According to r2SCAN+rVV10, a free-standing (010) film of 6 cation layers cut from monoclinic (P21/c) ZrO2 (with 1 × (O replaced by 2 F) on each face per 27 Å² cell) (remark: not checked against measurements) has a cation Bader charge averaged over cation layer 1 on both sides (layer 1 = outermost) of 2.69 e, a cation Bader charge averaged over cation layer 2 on both sides (layer 1 = outermost) of 2.67 e and a cation Bader charge averaged over cation layer 3 on both sides (layer 1 = outermost) of 2.67 e.
According to r2SCAN+rVV10, a free-standing (111) slab of monoclinic (P21/c) Hf0.5Zr0.5O2 with 3 cation layers (Hf and Zr ordered on alternating planes, unpassivated) (remark: not checked against measurements) has a cation Bader charge averaged over cation layer 1 on both sides (layer 1 = outermost) of 2.62 e and a cation Bader charge averaged over cation layer 2 on both sides (layer 1 = outermost) of 2.66 e.
According to r2SCAN+rVV10, a substrate-free HfO2 film with a thickness of 6 cation layers, cut parallel to the (100) plane of the polar Pca21 crystal (polar c axis, 1 O replaced with F (2 F per O) on each face of a 25 Å² surface cell) (remark: not checked against measurements) has a cation Bader charge averaged over cation layer 1 on both sides (layer 1 = outermost) of 2.67 e, a cation Bader charge averaged over cation layer 2 on both sides (layer 1 = outermost) of 2.66 e and a cation Bader charge averaged over cation layer 3 on both sides (layer 1 = outermost) of 2.66 e.